Calculated properties

formula & space group & case & theory & remark & result & observed \\
\hline
MgCd3ZnTe5 & Cm & -2% biaxial strain in the (001) plane & SevenNet-l3i5 (machine-learned potential) & - & volume 34.0 Å³ per atom & - \\
ordered Ga0.75Al0.25P0.75Sb0.25 & No. 25 & - & GGA-PBEsol & - & formation energy -0.32 eV per atom & - \\
NiZnO2 & No. 115 & - & rigid-ion Morse (force field) & not the ground state; doubtful: it relaxed to a cell whose proportions differ from the given one's by over 8% & volume 11.8 Å³ per atom & - \\
Cd2ZnS3 & No. 5 & - & PET-OMat-S+D3(BJ) (machine-learned potential) & - & volume 23.1 Å³ per atom & - \\
ordered NaTa0.5Nb0.5O3 & No. 123 & - & LDA & - & formation energy -2.85 eV per atom & - \\
rocksalt ZnO & No. 225 & - & r²SCAN & - & lattice constant a 4.268 Å; density 6.951 g/cm³; mean distance to the nearest neighbour 2.134 Å & a = 4.275 Å (rocksalt, high-pressure phase, zero-pressure cell, X-ray diffraction), density 6.91 g/cm³ (rock salt) \\
AlB2As3 & No. 156 & (0001) in-plane biaxial strain of -0.8% & r2SCAN+rVV10 & - & density of states within about 0.4 eV of the Fermi level 0.189 states/eV per atom; energy relative to the unstrained cell 2.127 meV/atom; mean in-plane stress, positive in tension -2.394 GPa & - \\
LuInGa2O6 & No. 8 & at the lattice parameters of ScInGa2O6 & GGA-PBE & - & mean distance to the nearest neighbour 1.951 Å; mean distance from the Lu site to its 6 nearest neighbours 2.178 Å & - \\
ordered Si0.5Ge0.5 & No. 156 & +1% strain along the [1-100] axis, no transverse cell relaxation & GGA-PBE & - & theoretical band gap 0.29 eV & Si0.5Ge0.5 (alloy, amorphous): optical gap 1.43 eV (film, hydrogenated a-Si,Ge:H, about 50 at.% Ge, magnetron sputtered, Tauc plot) \\
Hf3ZrO8 & P-42m & -1% uniaxial strain along [001] & PET-OMat-S+D3(BJ) (machine-learned potential) & - & energy relative to the unstrained cell 0.974 meV/atom; uniaxial stress, positive in tension -2.922 GPa & - \\
TaWRh3Cu & No. 160 & - & r²SCAN & doubtful: it includes the strain energy of another functional's geometry & formation energy 0.05 eV per atom & - \\
VSnSe4 & - & two-dimensional structure & GGA-PBE & - & work function 5.38 eV & - \\
Mo2Pt4NiSi5 & Pm & - & PET-OMat-S (machine-learned potential) & - & shear modulus (Hill average) 70.81 GPa; Young's modulus (Hill average) 187.9 GPa; Poisson's ratio (Hill average) 0.327; longitudinal speed of sound in a polycrystal 5.022 km/s; transverse speed of sound in a polycrystal 2.549 km/s; elastic Debye temperature 345.9 K & - \\
SnCuO2 & No. 99 & - & rVV10 & doubtful & density of states at the Fermi level 0.444 states/eV per atom; mean Fermi velocity 3.306 10⁵ m/s & - \\
BaZnNF & No. 129 & - & SevenNet-0 (machine-learned potential) & - & volume 16.8 Å³ per atom & - \\
LiZrNbAg & No. 25 & +2% biaxial (100) strain at constant perpendicular cell length & WC & - & density of states within about 0.2 eV of the Fermi level 1.016 states/eV per atom & - \\